Formula & Case & Theory & Remark & Result \\
\hline
amorphous phase of In-Ga-Zn-O with 3:1:1 cation stoichiometry & In atom (bonded to 6 O; 2.57 Å from the defect) at interstitial H (charge -1; as a hydroxyl; nearest metals Zn at 2.5 Å, In at 2.6 Å, In at 2.6 Å, Ga at 2.6 Å and In at 2.9 Å) & HSE06 on r2SCAN geometries & such values missed their lab check, which had only other elements; a learned potential made the glass; metals trap two of the electrons, and in HSE06 such forms are almost never as stable as charge +1; includes a lasting rearrangement of the glass & C_Q (e²qQ/h) of ¹¹⁵In 148 MHz \\
amorphous In-Ga-Zn oxide (In:Ga:Zn = 10:1:1) & In atom (neighbours O at 2.16, 2.19, 2.19 and 2.20 Å; H at 1.82 Å; nearest metal Ga at 3.37 Å; 1.82 Å from the defect) at interstitial H (charge -1; as H on metal; nearest metals In at 1.8 Å, Zn at 2.2 Å, In at 2.8 Å, In at 3.2 Å and In at 3.2 Å) & LAK on r2SCAN geometries & such values missed their lab check, which had only other elements; a learned potential made the glass; usually not the lowest form at this charge; includes a lasting rearrangement of the glass; the sign means little, as η is near 1 & C_Q (e²qQ/h) of ¹¹⁵In -264 MHz; η$_Q$ 0.88 \\
amorphous phase of In-Ga-Zn-O with 3:2:1 cation stoichiometry & In atom (bonded to 6 O; 3.73 Å from the defect) at an O vacancy holding two H (charge 0; as two H on metals; the missing O was bonded to 3 In and 1 Ga; nearest metals In at 2.1 Å, Ga at 2.2 Å, In at 2.4 Å, In at 2.4 Å and Ga at 3.7 Å) & LAK on r2SCAN geometries & such values missed their lab check, which had only other elements; a learned potential made the glass & C_Q (e²qQ/h) of ¹¹⁵In -226 MHz \\
amorphous In-Zn oxide (In:Zn = 1:5) & In atom (bonded to 5 O; 2.98 Å from the defect) at an O vacancy holding two H (charge +2; as one H on metal and a hydroxyl; the missing O was bonded to 4 Zn; nearest metals Zn at 1.7 Å, Zn at 2.0 Å, Zn at 2.2 Å, Zn at 2.6 Å and In at 3.1 Å) & HSE06 on r2SCAN geometries & such values missed their lab check, which had only other elements; a learned potential made the glass; includes a lasting rearrangement of the glass & C_Q (e²qQ/h) of ¹¹⁵In 179 MHz \\
amorphous In-Ga-Zn oxide (In:Ga:Zn = 5:1:3) & In atom (bonded to 5 O; to 6 O without the defect; 2.64 Å from the defect) at an O vacancy (charge +2; the missing O was bonded to 3 In and 1 Zn; nearest metals Zn at 2.1 Å, In at 2.5 Å, In at 2.6 Å, In at 2.8 Å and Zn at 3.1 Å) & r²SCAN & such values missed their lab check, which had only other elements; a learned potential made the glass; includes a lasting rearrangement of the glass & C_Q (e²qQ/h) of ¹¹⁵In -252 MHz; η$_Q$ 0.21 \\
amorphous InGaZnO4 (cooled at 270 K/ps) & In atom (bonded to 5 O; 3.80 Å from the defect) at an O vacancy with one H 2.3 Å away (charge -1; as H on metal; the missing O was bonded to 2 In and 2 Zn; the metals nearest to the vacant site are Zn at 1.6 Å, In at 1.8 Å, Zn at 1.9 Å, In at 2.3 Å and Ga at 3.4 Å) & HSE06 on r2SCAN geometries & such values missed their lab check, which had only other elements; a learned potential made the glass; it may ionize in a larger cell; metals trap two of the electrons, and in HSE06 such forms are almost never as stable as charge +1 & C_Q (e²qQ/h) of ¹¹⁵In 330 MHz \\
amorphous In-Ga oxide (In:Ga = 2:1) & In atom (bonded to 5 O; 3.12 Å from the defect) at an O vacancy holding two H (charge 0; as two H on metals; the missing O was bonded to 4 In; nearest metals In at 2.2 Å, In at 2.2 Å, In at 2.3 Å, In at 2.4 Å and Ga at 3.7 Å) & LAK on r2SCAN geometries & such values missed their lab check, which had only other elements; a learned potential made the glass; the sign means little, as η is near 1 & C_Q (e²qQ/h) of ¹¹⁵In -174 MHz \\
non-crystalline In-Zn oxide of metal composition In:Zn = 2:1 & In atom (bonded to 6 O; 2.75 Å from the defect) at interstitial H (charge -1; as a hydroxyl; nearest metals Zn at 2.4 Å, In at 2.5 Å, Zn at 2.6 Å, In at 2.8 Å and In at 3.1 Å) & r²SCAN & such values missed their lab check, which had only other elements; a learned potential made the glass; metals trap two of the electrons, and in HSE06 such forms are almost never as stable as charge +1; includes a lasting rearrangement of the glass; the sign means little, as η is near 1 & C_Q (e²qQ/h) of ¹¹⁵In -152 MHz; η$_Q$ 0.97 \\